Calculated properties

r2SCAN+rVV10 gives Br3PtRb in C2/m a magnetic moment of 0.0 μB/atom.